First-principles data

* MgVCo4Ga2 (space group P4/mmm): DFT-r2SCAN net magnetic moment μ 0.18 μ_B/atom
* tetragonal intermetallic Cr4Al3 (space group I4/mmm), +1.6% biaxial strain in the (001) plane: DFT (LDA) (remark: doubtful) net magnetic moment μ 0.13 μ_B/atom
* cubic intermetallic MnCo2Pb (space group Fm-3m), +0.75% uniaxial strain along [001]: MS-B86bl net magnetic moment μ 1.33 μ_B/atom
* cubic intermetallic MnCo (space group Pm-3m), +3% uniaxial strain along [001]: WC net magnetic moment μ 1.99 μ_B/atom
* LuMn4Cu3O12 (space group Im-3), on the lattice of LuV4Cu3O12: DFT-PBEsol net magnetic moment μ 0.49 μ_B/atom
* tetragonal iron aluminum germanide (Fe2AlGe) (space group P4/mmm), P4/mmm order with 67% unlike pairs: DFT-PBEsol net magnetic moment μ 0.01 μ_B/atom
* tetragonal manganese iron cobalt oxide (Mn2FeCoO4) (space group I-4): DFT-r2SCAN (remark: not the ground state) net magnetic moment μ 2.10 μ_B/atom
* rhombohedral VSTe (space group R-3m): rev-vdW-DF2 net magnetic moment μ 0.30 μ_B/atom
* orthorhombic intermetallic TiRhCoCu (space group Pmmm): BLYP net magnetic moment μ 0.15 μ_B/atom
* monoclinic intermetallic Mn3Au11 (space group C2/m): DFT-PBEsol net magnetic moment μ 0.89 μ_B/atom
* monoclinic manganese vanadium sulfide (Mn2VS4) (space group C2/m): DFT-r2SCAN net magnetic moment μ 1.57 μ_B/atom
* rhombohedral MnCr2GeSe6 (space group R3): DFT-HSE06 net magnetic moment μ 1.09 μ_B/atom
* Ba3SrFe2S9 (space group P3m1): WC (remark: not the ground state) net magnetic moment μ 0.00 μ_B/atom
* cubic potassium rubidium uranium oxide (KRbU2O6) (space group Fm-3m), +2% uniaxial strain along [111]: DFT-HSE06 net magnetic moment μ 0.20 μ_B/atom
* triclinic C36H22Br3N10 (space group P-1): r2SCAN+D3(BJ) net magnetic moment μ 0.01 μ_B/atom
* CdRhF6 (space group R-3): MS0 net magnetic moment μ 0.12 μ_B/atom
* MgMn2Rh3 (space group P4/mmm): DFT-PBEsol net magnetic moment μ 1.25 μ_B/atom
* tetragonal intermetallic MnRh2In (space group P4/mmm), +2% biaxial strain in the (001) plane, other dimensions held: DFT-PBEsol net magnetic moment μ 1.08 μ_B/atom
* monoclinic cadmium manganese selenide (CdMnSe2) (space group Cm): DFT (LDA) net magnetic moment μ 0.00 μ_B/atom
* Cr4Cu2CN (space group Pmm2), -0.75% uniaxial strain along [001]: DFT-PBEsol net magnetic moment μ 0.01 μ_B/atom
* rhombohedral intermetallic V2Mn3CoGa2 (space group R3m): DFT-r2SCAN (remark: doubtful) net magnetic moment μ 0.96 μ_B/atom
* tetragonal intermetallic Np2Pt2Tl (space group P4/mbm): DFT (LDA) (remark: not the ground state) net magnetic moment μ 1.44 μ_B/atom
* tetragonal intermetallic MgFePd6 (space group P4/mmm): MVS net magnetic moment μ 0.57 μ_B/atom
* tetragonal intermetallic VMn2Al5 (space group I4/mmm): DFT-PBEsol net magnetic moment μ 0.51 μ_B/atom